Computed values

* the gas-phase ion-pair formation e⁻ + EtCpH → C5H5⁻ (SMILES [C]1=CC=CC1) + C2H5⁺ + e⁻, parent molecule: 1-ethylcyclopentadiene: CCSD(T)//ωB97X-D3(BJ) (remark: not checked against measurements) thermodynamic energy threshold E_thr at 0 K 11.38 eV
* gas-phase dissociative electron attachment e⁻ + RhMe3 → RhMe2⁻ + CH3: r2SCAN-D4//ωB97X-D3(BJ) (remark: not checked against measurements) thermodynamic energy threshold E_thr at 0 K 1.48 eV
* H⁺ fragment ion production via e⁻ + GeH2I → GeHI + H⁺ + 2e⁻ in the gas phase: r2SCAN-D4//ωB97X-D3(BJ) (remark: not checked against measurements) thermodynamic energy threshold E_thr at 0 K 15.67 eV
* gas-phase dissociative ionization e⁻ + GaMe(OH)2 → Ga(OH)2 + CH3⁺ + 2 e⁻: ωB97M-V//ωB97X-D3(BJ) (remark: not checked against measurements) thermodynamic energy threshold E_thr at 0 K 12.98 eV
* Cl⁺ fragment ion production via e⁻ + CaCl2 → CaCl + Cl⁺ + 2e⁻ in the gas phase: ωB97M-V//ωB97X-D3(BJ) (remark: not checked against measurements) thermodynamic energy threshold E_thr at 0 K 18.01 eV
* formation of the ScHCl⁺/Cl⁻ ion pair in electron collisions with free ScHCl2 molecules: CCSD(T)//ωB97X-D3(BJ) (remark: not checked against measurements) thermodynamic energy threshold E_thr at 0 K 8.74 eV
* the gas-phase ion-pair formation e⁻ + P(tBu)Cl2 → PCl2⁻ + tBu⁺ + e⁻: B2GP-PLYP-D3(BJ)//ωB97X-D3(BJ) (remark: not checked against measurements) thermodynamic energy threshold E_thr at 0 K 7.91 eV
* the gas-phase dissociative ionization e⁻ + Cu(acac)(N2) → Cu(acac)⁺ + N2 + 2 e⁻, acac: acetylacetonato: B2GP-PLYP-D3(BJ)//ωB97X-D3(BJ) (remark: not checked against measurements; the double hybrid and the other functionals disagree) thermodynamic energy threshold E_thr at 0 K 9.25 eV
* gas-phase ion-pair formation e⁻ + Ru(CO)2(PMe3) → Ru(CO)2⁻ + PMe3⁺ + e⁻: r2SCAN-D4//ωB97X-D3(BJ) (remark: not checked against measurements) thermodynamic energy threshold E_thr at 0 K 7.99 eV
* dissociative electron attachment to gas-phase Zr(SiCl3)Cl3 yielding Cl⁻ and Zr(SiCl3)Cl2: r2SCAN-D4//ωB97X-D3(BJ) (remark: not checked against measurements) thermodynamic energy threshold E_thr at 0 K 1.05 eV
* the gas-phase dissociative ionization e⁻ + Si(NMe2)2(OEt) → Si(NMe2)(OEt) + NMe2⁺ + 2 e⁻: r2SCAN-D4//ωB97X-D3(BJ) (remark: not checked against measurements; a ground state's spin is unsure; the ion is taken intact, though it has a lower isomer) thermodynamic energy threshold E_thr at 0 K 10.51 eV
* the gas-phase ion-pair formation e⁻ + Sn(tBu)(NMe2)2 → Sn(NMe2)2⁻ + tBu⁺ + e⁻: PBE0-D3(BJ)//ωB97X-D3(BJ) (remark: not checked against measurements) thermodynamic energy threshold E_thr at 0 K 6.78 eV
* the gas-phase dissociative electron attachment e⁻ + iBu → C3H6 + CH3⁻, parent molecule: isobutyl radical: r2SCAN-D4//ωB97X-D3(BJ) (remark: not checked against measurements) thermodynamic energy threshold E_thr at 0 K 1.08 eV
* gas-phase dissociative ionization e⁻ + Hf(MeCp) → Hf + MeCp⁺ + 2 e⁻: PBE0-D3(BJ)//ωB97X-D3(BJ) (remark: not checked against measurements; an atom's spin-orbit lowering may be too small; a ground state's spin is unsure) thermodynamic energy threshold E_thr at 0 K 12.11 eV
* gas-phase dissociative ionization e⁻ + Si(NMe2)3(NEtMe) → Si(NMe2)3⁺ + NEtMe + 2 e⁻: B2GP-PLYP-D3(BJ)//ωB97X-D3(BJ) (remark: not checked against measurements) thermodynamic energy threshold E_thr at 0 K 9.00 eV
* gas-phase ion-pair formation e⁻ + Ni(OH)(acac) → Ni(OH)⁺ + acac⁻ + e⁻, acac: acetylacetonato: ωB97M-V//ωB97X-D3(BJ) (remark: not checked against measurements) thermodynamic energy threshold E_thr at 0 K 9.78 eV
* gas-phase dissociative ionization e⁻ + Te(SMe)2 → Te(SMe)⁺ + SMe + 2 e⁻: r2SCAN-D4//ωB97X-D3(BJ) (remark: not checked against measurements; a ground state's spin is unsure) thermodynamic energy threshold E_thr at 0 K 10.15 eV
* gas-phase dissociative ionization e⁻ + Si(nPr)Cl3 → SiCl3 + nPr⁺ (rearranged) + 2 e⁻: PBE0-D3(BJ)//ωB97X-D3(BJ) (remark: not checked against measurements) thermodynamic energy threshold E_thr at 0 K 10.92 eV
* cleavage of the PH2–vinyl bond upon electron attachment to the isolated molecule to give the PH2⁻ anion and C2H3: B2GP-PLYP-D3(BJ)//ωB97X-D3(BJ) (remark: not checked against measurements) thermodynamic energy threshold E_thr at 0 K 2.29 eV
* gas-phase dissociative electron attachment e⁻ + Ni(EtCp)F → NiF + EtCp⁻: r2SCAN-D4//ωB97X-D3(BJ) (remark: not checked against measurements; an electronic state is unsure) thermodynamic energy threshold E_thr at 0 K 2.28 eV
* the gas-phase dissociative electron attachment e⁻ + SbClBr → SbCl + Br⁻: B2GP-PLYP-D3(BJ)//ωB97X-D3(BJ) (remark: not checked against measurements) thermodynamic energy threshold E_thr at 0 K -0.56 eV
* Br⁺ fragment ion production via e⁻ + WClBr3 → WClBr2 + Br⁺ + 2e⁻ in the gas phase: CCSD(T)//ωB97X-D3(BJ) (remark: not checked against measurements) thermodynamic energy threshold E_thr at 0 K 14.85 eV
* gas-phase dissociative electron attachment e⁻ + Ti(OMe)3(SMe) → Ti(OMe)3 + SMe⁻: ωB97M-V//ωB97X-D3(BJ) (remark: not checked against measurements) thermodynamic energy threshold E_thr at 0 K 0.91 eV
* formation of the SI2⁺/O⁻ ion pair in electron collisions with free SOI2 molecules: ωB97M-V//ωB97X-D3(BJ) (remark: not checked against measurements) thermodynamic energy threshold E_thr at 0 K 11.03 eV
* the gas-phase dissociative ionization e⁻ + C3H8 → nPr + H⁺ + 2 e⁻, parent molecule: propane: PBE0-D3(BJ)//ωB97X-D3(BJ) thermodynamic energy threshold E_thr at 0 K 17.77 eV
* the gas-phase ion-pair formation e⁻ + SnMe2Et → SnMeEt⁺ + CH3⁻ + e⁻: CCSD(T)//ωB97X-D3(BJ) (remark: not checked against measurements) thermodynamic energy threshold E_thr at 0 K 9.20 eV
* gas-phase dissociative electron attachment e⁻ + HfEtCl2 → HfCl2 + C2H5⁻: r2SCAN-D4//ωB97X-D3(BJ) (remark: not checked against measurements) thermodynamic energy threshold E_thr at 0 K 3.38 eV
* formation of the LaO⁺/Br⁻ ion pair in electron collisions with free LaOBr molecules: PBE0-D3(BJ)//ωB97X-D3(BJ) (remark: not checked against measurements) thermodynamic energy threshold E_thr at 0 K 6.32 eV
* gas-phase dissociative ionization e⁻ + SiBr(OMe)3 → SiBr(OMe)2⁺ + OCH3 + 2 e⁻: ωB97M-V//ωB97X-D3(BJ) (remark: not checked against measurements) thermodynamic energy threshold E_thr at 0 K 11.73 eV
* dissociative electron ionisation of an isolated TaO2F molecule into TaO2⁺, atomic fluorine and 2 outgoing electrons: B2GP-PLYP-D3(BJ)//ωB97X-D3(BJ) (remark: not checked against measurements) thermodynamic energy threshold E_thr at 0 K 14.48 eV
* dissociative electron attachment to gas-phase ZrF(OH)2 yielding F⁻ and Zr(OH)2: r2SCAN-D4//ωB97X-D3(BJ) (remark: not checked against measurements; a ground state's spin is unsure) thermodynamic energy threshold E_thr at 0 K 3.65 eV
* F⁻ + CH3CCH2 channel in DEA to gaseous CH3CF=CH2, parent molecule: 2-fluoropropene: CCSD(T)//ωB97X-D3(BJ) (remark: not checked against measurements) thermodynamic energy threshold E_thr at 0 K 1.96 eV